Calculated properties

Task: estimate the r2SCAN result for the (0001) face of Ti2V4W3 (space group No. 164) (8.0 Å film).
Answer: electronic DOS in a window of about ±0.2 eV centered on the Fermi energy 1.220 states/eV per atom

Task: estimate the HSE06 result for the (100) face of Y2IrNiAl (space group No. 44) (8.3 Å film).
Answer: electronic DOS in a window of about ±0.2 eV centered on the Fermi energy 0.592 states/eV per atom

Q: What does r2SCAN give for the (100) face of Tb2Ni2Sn (space group No. 127) (3.6 Å film)?
A: The electronic DOS in a window of about ±0.2 eV centered on the Fermi energy is 1.330 states/eV per atom, the spin polarization near the Fermi level is -35.16 % and the max. atomic spin moment ms is 5.947 μB.

Task: estimate the PBEsol result for the (100) face of TaNb3Mo (space group No. 2) (10.3 Å film).
Answer: electronic DOS in a window of about ±0.2 eV centered on the Fermi energy 1.045 states/eV per atom